First-principles data

LaRhNiSnAs [P4/nmm], (100) surface plane, 8.6 Å thick layer by vdW-DF-cx (remark: doubtful: it includes the strain energy of another functional's geometry) → surface formation energy 1.28 J/m²
Na2PtS2 [Immm], (010) surface, 9.9 Å film by LDA (remark: doubtful: it includes the strain energy of another functional's geometry) → surface formation energy 0.56 J/m²
TiTaFeCo [F-43m], (110) surface plane, 8.4 Å thick layer by LDA (remark: doubtful: it includes the strain energy of another functional's geometry) → surface formation energy 2.37 J/m²
K4ZnSb2 [R-3m], (10-10) surface plane, 6.9 Å thick layer by LDA (remark: doubtful: it includes the strain energy of another functional's geometry) → surface formation energy 0.44 J/m²
Ca2Ni2Ga3 [C2/m], (100) surface plane, 8.9 Å thick layer by r2SCAN → surface formation energy 1.06 J/m²
Zr8Au [I4/mmm], (100) surface, 14.3 Å film by HSE06 (remark: doubtful: it includes the strain energy of another functional's geometry) → surface formation energy 1.81 J/m²
BaAl2Ge2 [I4/mmm], (100) surface plane, 6.4 Å thick layer by MACE-MPA-0 (machine-learned potential) → surface formation energy 0.74 J/m²
Ba2SrPd [Immm], (010) surface, 9.1 Å film by r²SCAN+SOC (remark: doubtful: it includes the strain energy of another functional's geometry) → surface formation energy 0.39 J/m²
HPN2 [P212121], (100) surface plane, 7.0 Å thick layer by PBEsol → surface formation energy 1.99 J/m²
La2Pd6P [R-3m], (0001) surface plane, 22.6 Å thick layer by HSE06 (remark: doubtful: it includes the strain energy of another functional's geometry) → surface formation energy 0.92 J/m²
ordered Mg0.5Hg0.5S [Cm], (010) surface plane, 9.4 Å thick layer by LDA (remark: doubtful: it includes the strain energy of another functional's geometry) → surface formation energy 0.52 J/m²
CaSc4Ga5 [P4/mmm], (101) surface, 9.9 Å film by HSE06 (remark: doubtful: it includes the strain energy of another functional's geometry) → surface formation energy 1.30 J/m²
Zr2CoSi2 [C2/m], (001) surface, 8.2 Å film by MACE-MPA-0 (machine-learned potential) → surface formation energy 1.92 J/m²
Y2Zn6Ge3 [P-62m], (10-10) surface plane, 12.9 Å thick layer by r²SCAN+rVV10 (remark: doubtful: it includes the strain energy of another functional's geometry) → surface formation energy 1.35 J/m²
NiCu2Al [I-4m2], (100) surface plane, 3.6 Å thick layer by MACE-MPA-0 (machine-learned potential) → surface formation energy 1.60 J/m²
NiCu3 [R-3m], (11-20) surface plane, 6.2 Å thick layer by PET-OMat-S (machine-learned potential) → surface formation energy 1.91 J/m²
TiCrAs [P-62m], (10-10) surface plane, 11.4 Å thick layer by CHGNet 0.3.0 (machine-learned potential) → surface formation energy 1.06 J/m²
L10 NiFe, (110) surface plane, 5.2 Å thick layer by PBEsol → surface formation energy 2.75 J/m²
BaSrZnAl [R3m], (11-20) surface plane, 8.9 Å thick layer by PBEsol → surface formation energy 0.62 J/m²
Zr2Ge [I4/mcm], (101) surface plane, 6.2 Å thick layer by PBEsol → surface formation energy 2.06 J/m²
Ti4Al5 [I4/mmm], (110) surface plane, 12.2 Å thick layer by PBEsol → surface formation energy 2.01 J/m²
Co3Pd [I4/mmm], (100) surface plane, 7.2 Å thick layer by MEAM (force field) → surface formation energy 2.24 J/m²
NaAcPb2S4 [I4/mmm], (100) surface plane, 5.9 Å thick layer by HSEsol (remark: doubtful: it includes the strain energy of another functional's geometry) → surface formation energy 0.28 J/m²
CrGa2Sb2 [Ibam], (010) surface plane, 5.8 Å thick layer by HSE06 (remark: doubtful: it includes the strain energy of another functional's geometry) → surface formation energy 0.19 J/m²
CsCuBr3 [I4/mmm], (100) surface plane, 3.7 Å thick layer by r²SCAN+SOC (remark: doubtful: it includes the strain energy of another functional's geometry) → surface formation energy 0.19 J/m²
RuCo2Ag [P3m1], (11-20) surface plane, 6.6 Å thick layer by PBEsol → surface formation energy 2.18 J/m²
Ti5Pd3 [P4/mmm], (110) surface plane, 6.1 Å thick layer by vdW-DF2 (remark: doubtful: it includes the strain energy of another functional's geometry) → surface formation energy 1.70 J/m²
BaAu3Si [R3m], (11-20) surface plane, 6.8 Å thick layer by r2SCAN (remark: doubtful: the cells may differ in a second way, such as a distortion that only some of them made, so their differences needn't come from the stated change) → surface formation energy 0.85 J/m²
La4Bi2AsN2 [C2/m], (010) surface plane, 4.2 Å thick layer by PBEsol → surface formation energy 0.72 J/m²
Ta3As [I-4], (110) surface plane, 14.5 Å thick layer by HSE06 (remark: doubtful: it includes the strain energy of another functional's geometry) → surface formation energy 1.99 J/m²
ordered Ta2W0.5Mo2.5 [P4/mmm], (110) surface plane, 9.0 Å thick layer by HSE06 (remark: doubtful: it includes the strain energy of another functional's geometry) → surface formation energy 3.10 J/m²
Cd3O2S [Cc], (010) surface, 5.7 Å film by r²SCAN+rVV10 (remark: doubtful: it includes the strain energy of another functional's geometry) → surface formation energy 0.73 J/m²